First-principles data

formula & symmetry & case & functional & remark & result \\
\hline
MgO & Fm-3m & Na on Mg's site next to a vacancy of O, charge 0, spin 1/2, about C4v symmetry, nucleus: Na with 5 O at 2.21 to 2.22 Å, part of the defect, 4.27 Å from the atom with the most spin & PBEsol on HSE06 geometries & - & ²³Na quadrupolar coupling constant CQ 4.13 MHz; spin density integrated over the atom's Voronoi cell 0.103 electrons \\
freestanding (001)-oriented Hf0.5Zr0.5O2 thin film 6 cation layers thick, cut from the ferroelectric orthorhombic Pca2_1 phase & - & polar axis c, Hf and Zr in alternate planes, 1×2 cell, with 2 × (OH⁻ added on the positive face and H⁺ added on the negative face), doped with 1 La for Hf and 1 F for O per 53 Å² cell, dopants in the outermost cation layer at the polarization's negative face & PBEsol on r2SCAN+rVV10 geometries & the same calculation in r2SCAN+rVV10 missed its lab check; includes a lasting rearrangement of the host with the dopants in the middle; includes a rearrangement of a face with the dopants in the middle & segregation energy E_seg relative to the centre of the film (negative if favourable) -1.784 eV per La \\
an O dangling bond (backed by two Hf) near the interface of amorphous HfO2 on monolayer MoS2 & - & 1.4 Å into the amorphous HfO2 from interface 2 & HSE06+D3(BJ) & one site in one model; shallow levels aren't counted & thermodynamically stable charge state for a Fermi energy at the VBM of single-layer MoS2 1 e; most stable charge state for EF at the CBM of single-layer MoS2 -1 e \\
reaction HBr* → Br* + H* on Si/Ti-terminated C54-TiSi2(131) (axes a < b < c) & - & - & harmonic transition-state theory on RPBE//rev-vdW-DF2 & probably too high; no saddle, as the path falls straight to the products & lg(k_rev/s⁻¹) at 300 °C, site-normalised, unit coverages 0.0; log10 of the reactive uptake coefficient per gas-surface collision at T = 300 °C -0.1 \\
perovskite SrZrO3 supercell of 8 formula units with 1 Zr replaced by In and another 1 by Nb & - & lowest arrangement found, stress-free, space group P-1 & r2SCAN+rVV10 & not checked against measurements & mean Sr–X distance (X = bonded atom) 2.671 Å; d_min of Sr bonds 2.478 Å; ECN of Sr 7.9; maximum displacement d_max of Sr from its ideal site 0.22 Å; mean Zr–X distance (X = bonded atom) 2.094 Å; d_min of Zr bonds 2.057 Å \\
bare Ru(0001) & - & O atom (bonded to C and Hf, and to Ru of the surface; one of 3 alike) of intact adsorbed Hf(OiPr)4, coverage 0.63 per nm² & r2SCAN ΔSCF on r2SCAN+rVV10 geometries & its lab check passed, but had no case like this & BE(O 1s) relative to the Fermi edge with single-line experimental calibration 530.94 eV \\
a-SiO2 (4.1 F/nm²) & - & surface O atom (bonded to 2 Si, and to Hf of the adsorbate; 2.0 Å below the adsorbate-free surface's top heavy atom; one of 2 alike) beside intact adsorbed HfF4, coverage 0.69 per nm² & PBEsol ΔSCF on r2SCAN+rVV10 geometries & its lab check passed, but had no case like this; one small patch, and a learned potential made the glass; the surface is metastable, as it has a lower form & EB(O 1s) (adsorbate-free surface E_vac = 0, calibrated to one experimental line) 539.13 eV; O 1s binding energy shift relative to the substrate peak 0.35 eV \\
m-hafnium dioxide & - & lanthanum substituting for hafnium neighboring carbon substituting for oxygen, charge -2, spin 1/2, on the O site with 4 Hf at a mean 2.20 Å, about C1 symmetry, nucleus: Hf with 6 O at 2.05 to 2.34 Å and 1 C at 2.15 Å, 2.15 Å from the atom with the most spin & PBEsol on HSE06 geometries & the isotropic part lacks core polarization & ¹⁷⁷Hf Fermi contact hyperfine interaction -13.6 MHz; dipolar ¹⁷⁷Hf hyperfine coupling constant T (A∥ = a_iso + 2T) 1.98 MHz \\
CH3CH2OH* → CH3CHOH* + H* on Rh(111) precovered with 3.0 PF3/nm² & - & 1.01 nm² cell & RPBE//rev-vdW-DF2 & the reactant is unbound in this method, so this means little & energy barrier for the surface reaction from the adsorbed initial state 0.75 eV \\
Pb substituting for Mo in free-standing monolayer 2H-MoS2 & - & - & HSE06 hybrid DFT & the same atoms are lower as another defect; the spin is unsure; such sites, shapes and spins missed their lab check & net spin magnetic moment (q = +1) 3 μB; net spin magnetic moment (q = 0) 2 μB \\
hexagonal hafnium diboride & P6/mmm & AlB2-type structure, in tension along [10-10], other stresses relaxed & r2SCAN meta-GGA & - & E_strain at tensile strain ε = 12.5% 185.3 meV atom⁻¹; E_strain at tensile strain ε = 13.8% 211.2 meV atom⁻¹; E_strain at tensile strain ε = 15% 236.2 meV atom⁻¹ \\
hafnium zirconate & Pc & gold substituting for hafnium, polar orthorhombic phase, Hf and Zr in alternate (001) planes, charge 0, spin 1/2, about C1 symmetry, nucleus: O with 1 Au at 2.05 Å, 1 Hf at 2.19 Å and 2 Zr at 2.20 to 2.32 Å, 2.56 Å from the atom with the most spin & r2SCAN on HSE06 geometries & - & nuclear quadrupole coupling constant of ¹⁷O -6.17 MHz; spin density integrated over the atom's Voronoi cell 0.030 electrons \\
4H-SiC & P63mc & Ge on Si's site next to N on C's site, 4H polytype, charge +1, on the Si site with 4 C at 1.89 to 1.90 Å and the C site with 4 Si at 1.88 to 1.90 Å, atom: Ge with 3 C at 1.93 Å and 1 N at 2.03 Å, part of the defect & PBEsol ΔSCF on r2SCAN geometries & such values missed their lab check & Ge 2p XPS chemical shift vs. Ge on the Si site (q = 0) 0.96 eV \\
a-In-Ga-O (cation ratio In:Ga = 2:1) & - & O atom (neighbours Ga at 1.86 Å (which has 4 O), In at 2.10 Å (5 O), In at 2.14 Å (6 O)), defect-free, quenched sample 8 & LAK ΔSCF on r2SCAN geometries & not checked against measurements; a learned potential made the glass & O 1s core-level shift (CLS) from the mean O binding energy in the pristine film -0.12 eV \\
monoclinic indium gallium zinc oxide & P2/m & iridium substituting for gallium, Ga and Zn ordered in rows, charge 0, spin 1, about Cs symmetry, nucleus: In with 6 O at 2.16 to 2.25 Å, 3.72 Å from the atom with the most spin & r2SCAN on HSE06 geometries & - & ¹¹⁵In nuclear quadrupole coupling constant 198 MHz; spin density integrated over the atom's Voronoi cell 0.001 electrons \\
gaseous AlH2(NMe3) & - & name: dihydrido(trimethylamine)aluminium & binary-encounter-Bethe (BEB) theory on G0W0 levels//ωB97X-D3(BJ) & not checked against measurements & Maxwellian electron-impact ionization rate coefficient at Te = 2 eV 1.6e-15 m³/s; Maxwellian electron-impact ionization rate coefficient at Te = 3 eV 7.2e-15 m³/s; Maxwellian electron-impact ionization rate coefficient at Te = 5 eV 3.2e-14 m³/s; Maxwellian electron-impact ionization rate coefficient at Te = 10 eV 1.3e-13 m³/s \\
wurtzite GaN & P63mc & Be on Ga's site next to a vacancy of N, charge 0, atom: Ga with 3 N at 1.96 Å, 1.9 Å from the defect & PBEsol ΔSCF on r2SCAN geometries & such values missed their lab check, which had only other elements & EB(Ga 2p) − EB(Ga 2p, perfect crystal) 0.12 eV \\
elementary step CH4* + * → CH3* + H* on NiAl(100) with Al termination & - & - & harmonic transition-state theory on optB88-vdW//rev-vdW-DF2 & the same calculation in rev-vdW-DF2 missed its lab check on barriers & log₁₀ of the forward rate constant kf (s⁻¹) at 200 °C 1.4; log₁₀ of the forward rate constant kf (s⁻¹) at 300 °C 2.8; log₁₀ of the forward rate constant kf (s⁻¹) at 400 °C 3.9; lg(k_rev/s⁻¹) at 300 °C, site-normalised, unit coverages -2.4; log10 of the reactive uptake coefficient per gas-surface collision at T = 300 °C -8.4 \\
nitrided SiO2 on the (0001) and (000-1) faces of 4H-SiC & - & Si atom (bonded to 2 O at 1.57 to 1.61 Å, 1 H at 1.67 Å and 1 N at 1.68 Å; bonded to the added H; 1.5 Å into the amorphous SiO2 from the interface at the Si face (0001) of 4H-SiC) at an O vacancy with added H (charge +1; 0.8 Å into the amorphous SiO2 from the interface at the Si face (0001) of 4H-SiC) in a stack & HSE06 hybrid DFT & one small model of the interface; a lower structure may be missing & Si IAO charge (ground state) 1.62 e \\
Ta(CH3)(NH2)Cl2* dissociation into Ta(CH3)Cl2* + NH2* on the nitrogen-terminated (10-11) surface of ε-TaN & - & - & rev-vdW-DF2 & - & Ta-N bond length in the transition state (breaking bond) 2.81 Å; absolute value of the transition-state imaginary frequency, frozen slab 163 cm-1; net charge on the adsorbate at the saddle point (Bader partitioning) -0.49 e; change in forward activation energy on including zero-point energy -0.05 eV \\
short-circuited TiN(111)/Hf0.5Zr0.5O2(001)/TiN(111) capacitor with a polar Pca2_1 film and Ti-terminated electrodes & - & 8 cation planes thick, ordered alloy, rock-salt TiN strained to fit the film, abrupt single-domain model, polarization counted from cubic fluorite, with Zr in place of all the outermost cations at its top interface & RPBE on r2SCAN+rVV10 geometries & not checked against measurements & areal energy difference ΔE/A (polarised up minus polarised down) 0.06 J m-2 \\
reaction MoHCp(CO)3* → MoHCp(CO)2* + CO* on Mo(110) precovered with 11.4 H per nm² & - & 1.75 nm² cell & r2SCAN+rVV10//rev-vdW-DF2 & the same calculation in rev-vdW-DF2 missed its lab check on clean surfaces' barriers; the saddle has no imaginary mode on a rigid slab; DFT didn't follow the whole path; the saddle is mainly another motion than the bond's breaking & transition-state energy referenced to the vapor-phase reactant -5.04 eV; transition-state destabilisation relative to the clean surface, both energies referenced to the gas (positive = less stable) 0.93 eV \\
monoclinic zirconium oxide & P2_1/c & chlorine substituting for oxygen neighboring aluminum substituting for zirconium, charge 0, on the O site with 3 Zr at 2.05 to 2.16 Å, atom: Cl with 1 Al at 2.30 Å, 2 Zr at 2.50 to 2.53 Å and 7 O at 2.71 to 2.96 Å, part of the defect & r2SCAN meta-GGA & - & Cl Bader charge q (ground state) -0.74 e \\
WO3(001) (monoclinic phase, bare surface) & - & ligand transfer O* + CCl4 → O-CCl3* + Cl*, which hands Cl to a top W atom (originally bonded to 5 O), 1.08 nm² cell & rev-vdW-DF2//r2SCAN+rVV10 & not checked against measurements & reactant adsorption energy before reaction (negative means binding) -0.41 eV; reaction energy relative to the separated reactants -0.60 eV; E_rxn at the lowest-energy site found, separated reactants → product -0.77 eV \\